DFT results

| Compound | System | Theory | Remark | Result |
|---|---|---|---|---|
| amorphous In-Ga-Zn oxide (In:Ga:Zn = 1:1:2) | O atom (neighbours Ga at 1.83 Å (which has 4 O), Zn at 1.87 Å (4 O), Zn at 1.93 Å (4 O)), defect-free, quenched sample 4 | r2SCAN ΔSCF | not checked against measurements; a learned potential made the glass | oxygen 1s core-level binding energy minus its mean value in the film without defects 0.04 eV |
| amorphous InGaZnO4 with a surface OH density of 6.9 nm⁻² | C atom (in C4H10Al; bonded to 3 H and C; C-C 1.53 Å) of reacted AlEt3 (split into C4H10Al (on O) and C2H5 (on Ga)), at a coverage of 0.86/nm² | HSE06 ΔSCF on r2SCAN+rVV10 geometries | not checked against measurements; one small patch, and a learned potential made the glass; the surface is metastable, as it has a lower form; other products may be lower | EB(C 1s) − EB(C 1s of C bonded to 3 H and C in gaseous AlEt3) -0.93 eV |
| the reaction RuF2* + H* → RuF* + HF* on Ru/Si-terminated CsCl-type RuSi(110) | - | optB88-vdW//rev-vdW-DF2 | the same calculation in rev-vdW-DF2 missed its lab check | ETS − EIS, with the reactants adsorbed separately as the initial state 0.77 eV |
| AlSb | Si atom occupying an Al lattice site, chemical potentials referenced to the elemental phases | HSE | not checked against measurements | defect formation enthalpy with the Fermi energy at midgap 1.44 eV; q minimizing the formation energy E_f(q) at EF = Eg/2 above the VBM 1 e; E_form at the VBM (q = +1) 0.57 eV; E_form at the VBM (q = 0) 1.99 eV; E_form at the VBM (q = -1) 3.53 eV |
| atomic H adsorbed on Ru(0001) precovered with 10.1 H per nm² | 1.59 nm² cell | r2SCAN+rVV10//rev-vdW-DF2 | the same calculation in rev-vdW-DF2 missed its lab check on clean surfaces; the search may have missed a lower arrangement of the layer | E_f [reference species: H2(g)] -0.64 eV |
| gas-phase reaction CoCp(CO)(PEt3) → CoCp(PEt3) + CO | - | a collision-limit estimate on r2SCAN-D4//PBE0-D3(BJ) | not checked against measurements; the functionals disagree widely | log10 of the upper-bound first-order rate constant (s⁻¹) in the high-pressure limit at 200 °C -3.6; log10 of the upper-bound first-order rate constant (s⁻¹) in the high-pressure limit at 300 °C 0.4; log10 of the upper-bound first-order rate constant (s⁻¹) in the high-pressure limit at 400 °C 3.2 |
| fluorite-type NiSi2 | Cr atom occupying a Ni lattice site | GGA-PBEsol | not checked against measurements | principal value of the isotropic elastic dipole tensor, P (positive = expansive) -2.7 eV |
| amorphous In-Ga-Zn-O (In:Ga:Zn = 1:2:1) | O atom (neighbours Ga at 1.84 Å (which has 4 O), Ga at 1.93 Å (5 O), In at 2.10 Å (5 O), Zn at 2.30 Å (5 O)), pristine, quenched model 1, 1 eV broadening, energies calibrated against the measured ZnO peak | LAK with a full core hole on r2SCAN geometries | not checked against measurements; a learned potential made the glass | oxygen K-edge photoabsorption cross section at peak 1 of 2 1.25 Mb; σ_peak (O K-edge, 2nd of 2 peaks) 1.07 Mb |
| vacancy-compensated Gd-doped HfO2 (monoclinic, P21/c) with 6.25% Gd on cation sites and 1.56% vacancies on O sites | epitaxially strained to the (111) plane of the polar phase at 0% biaxial strain, in its own lowest-energy orientation, single Hf30Gd2O63 SQS | GGA-PBEsol | not checked against measurements; the monoclinic phase is strongly distorted | short lattice constant of the pseudocubic cell 5.080 Å; second-longest pseudocubic lattice parameter 5.179 Å; longest pseudocubic axis 5.382 Å |
| gaseous WF5(NHtBu)⁻ | doublet, anion of: (tert-butylamido)pentafluorotungsten | ωB97X-D3(BJ) | - | highest Hirshfeld spin population among the fluorine atoms 0.06; Hirshfeld spin population on the tert-butylamido ligand 0.04 |
| indium gallium oxide (amorphous, 1 In per 2 Ga) | O atom (bonded to 2 In and 1 Ga at 1.81 to 2.20 Å), quenched structure 1, no defects | r2SCAN with semicore states | such values missed their lab check; a learned potential made the glass | ¹⁷O C_Q 6.50 MHz |
| initially clean AlN(10-10) with 3.2 adsorbed HBr molecules per nm² | A = 0.93 nm² per surface cell | r2SCAN+rVV10 | - | highest occupied energy level in the top half of the slab with respect to vacuum -6.72 eV; CBM of the slab's upper half vs. vacuum -3.13 eV |